Crystal  System  Method  Remark  Result
gaseous SrH2  name: strontium dihydride  binary-encounter-Bethe (BEB) theory on Hartree-Fock orbitals with an ωB97M-V threshold  this method missed its lab check  peak total electron-impact ionization cross section 6.91 Å²
gaseous AlF2Br  name: bromodifluoroaluminium  binary-encounter-Bethe (BEB) theory on G0W0 levels//ωB97X-D3(BJ)  this method missed its lab check  peak total electron-impact ionization cross section 8.28 Å²
gaseous As(SiH3)3  name: tris(silyl)arsine  binary-encounter-Bethe (BEB) theory on Hartree-Fock orbitals with an ωB97M-V threshold  this method missed its lab check  peak total electron-impact ionization cross section 17.0 Å²
gaseous AsFCl2  name: dichlorofluoroarsine  binary-encounter-Bethe (BEB) theory on G0W0 levels//ωB97X-D3(BJ)  this method missed its lab check  peak total electron-impact ionization cross section 10.9 Å²
gaseous ZnMe(StBu)  name: (tert-butanethiolato)(methyl)zinc  binary-encounter-Bethe (BEB) theory on G0W0 levels//ωB97X-D3(BJ)  this method missed its lab check  peak total electron-impact ionization cross section 22.0 Å²
gaseous Fe(CO)4(N2)  name: tetracarbonyl(dinitrogen)iron  binary-encounter-Bethe (BEB) theory on G0W0 levels//ωB97X-D3(BJ)  not checked against measurements  peak total electron-impact ionization cross section 18.6 Å²; electron energy at the peak of the ionization cross section 98 eV
gaseous RuOF4  name: tetrafluorooxoruthenium  binary-encounter-Bethe (BEB) theory on G0W0 levels//ωB97X-D3(BJ)  not checked against measurements  peak total electron-impact ionization cross section 10.4 Å²; electron energy at the peak of the ionization cross section 114 eV
gaseous InEt3  name: triethylindium  binary-encounter-Bethe (BEB) theory on G0W0 levels//ωB97X-D3(BJ)  this method missed its lab check  peak total electron-impact ionization cross section 23.7 Å²
gaseous GeH(OMe)3  name: trimethoxygermane  binary-encounter-Bethe (BEB) theory on G0W0 levels//ωB97X-D3(BJ)  this method missed its lab check  peak total electron-impact ionization cross section 17.7 Å²
gaseous guan  name: the neutral radical of the N,N'-diisopropyl-2-dimethylamidoguanidinato ligand  binary-encounter-Bethe (BEB) theory on G0W0 levels//ωB97X-D3(BJ)  this method missed its lab check  peak total electron-impact ionization cross section 32.5 Å²
gaseous Cu(nacnac)(PH3)  name: (N,N'-dimethyl-2,4-pentanediiminato)(phosphine)copper  binary-encounter-Bethe (BEB) theory on G0W0 levels//ωB97X-D3(BJ)  not checked against measurements  peak total electron-impact ionization cross section 33.3 Å²; electron energy at the peak of the ionization cross section 78 eV
gaseous Rh(hfac)(cod)  name: (1,5-cyclooctadiene)(hexafluoroacetylacetonato)rhodium  binary-encounter-Bethe (BEB) theory on G0W0 levels//ωB97X-D3(BJ)  not checked against measurements  peak total electron-impact ionization cross section 45.9 Å²; electron energy at the peak of the ionization cross section 86 eV
gaseous SiH(NsBu2)  name: (di-sec-butylamido)hydridosilicon  binary-encounter-Bethe (BEB) theory on G0W0 levels//ωB97X-D3(BJ)  this method missed its lab check  peak total electron-impact ionization cross section 29.8 Å²
gaseous Nb(OH)2  name: dihydroxoniobium  binary-encounter-Bethe (BEB) theory on G0W0 levels//ωB97X-D3(BJ)  not checked against measurements  peak total electron-impact ionization cross section 10.5 Å²; electron energy at the peak of the ionization cross section 74 eV
gaseous Hf(SiMe3)Cl3  name: trichloro(trimethylsilyl)hafnium  binary-encounter-Bethe (BEB) theory on G0W0 levels//ωB97X-D3(BJ)  not checked against measurements  peak total electron-impact ionization cross section 27.8 Å²; electron energy at the peak of the ionization cross section 67 eV
gaseous Te(NHMe)2  name: bis(methylamido)tellurium  binary-encounter-Bethe (BEB) theory on G0W0 levels//ωB97X-D3(BJ)  this method missed its lab check  peak total electron-impact ionization cross section 17.2 Å²
gaseous InCl(NH2)2  name: diamidochloroindium  binary-encounter-Bethe (BEB) theory on Hartree-Fock orbitals with an ωB97M-V threshold  this method missed its lab check  peak total electron-impact ionization cross section 11.9 Å²
gaseous HNEtMe  name: ethylmethylamine  binary-encounter-Bethe (BEB) theory on G0W0 levels//ωB97X-D3(BJ)  this method missed its lab check  peak total electron-impact ionization cross section 11.7 Å²
gaseous WF3Cl3  name: trichlorotrifluorotungsten  binary-encounter-Bethe (BEB) theory on G0W0 levels//ωB97X-D3(BJ)  not checked against measurements  peak total electron-impact ionization cross section 17.0 Å²; electron energy at the peak of the ionization cross section 85 eV
gaseous SiH(NiPr2)  name: (diisopropylamido)hydridosilicon  binary-encounter-Bethe (BEB) theory on G0W0 levels//ωB97X-D3(BJ)  this method missed its lab check  peak total electron-impact ionization cross section 24.0 Å²
gaseous Mo(CO)4(SMe2)  name: tetracarbonyl(dimethyl sulfide)molybdenum  binary-encounter-Bethe (BEB) theory on G0W0 levels//ωB97X-D3(BJ)  not checked against measurements  peak total electron-impact ionization cross section 29.1 Å²; electron energy at the peak of the ionization cross section 78 eV
gaseous Ta(OEt)2  name: diethoxotantalum  binary-encounter-Bethe (BEB) theory on G0W0 levels//ωB97X-D3(BJ)  not checked against measurements; a ground state's spin is unsure  peak total electron-impact ionization cross section 21.8 Å²; electron energy at the peak of the ionization cross section 71 eV
gaseous BCl2(NMe2)  name: dichloro(dimethylamino)borane  binary-encounter-Bethe (BEB) theory on Hartree-Fock orbitals with an ωB97M-V threshold  this method missed its lab check  peak total electron-impact ionization cross section 15.0 Å²
gaseous SbH2(NMe2)  name: (dimethylamido)dihydridoantimony  binary-encounter-Bethe (BEB) theory on G0W0 levels//ωB97X-D3(BJ)  this method missed its lab check  peak total electron-impact ionization cross section 14.2 Å²